Crystal & System & Theory & Remark & net per-cycle Ir growth at 200 °C [atoms/nm²] & net per-cycle Ir growth at 300 °C [atoms/nm²] & net per-cycle Ir growth at 400 °C [atoms/nm²] \\
\hline
thermal ALD cycle IrCl3 / purge / NH3 / purge for Ir on Ir(111) & doses: 10 Pa for 2 s then 100 Pa for 10 s, with 5 s purges & a mean-field microkinetic model on rev-vdW-DF2 (worse than guessing on published processes) & this model missed its lab check; by-products leave only because the model's crowding weakens their binding; unlimited, CVD-like growth from an endless supply of gas; growth may be false, as a reactant would probably just condense & 0.17 & 26 & 1700 \\